First-principles data

| formula | case | theory | remark | binding energy (Fermi level at the host's own trapped hole's level, > 0 is attractive) [eV] |
|---|---|---|---|---|
| monoclinic hafnium dioxide | Al_Hf-Ca_Hf | HSE06 | the host may rearrange around Al_Hf–Ca_Hf(0); the host may rearrange around Al_Hf(+1); the host may rearrange around Ca_Hf(0) | 0.80 |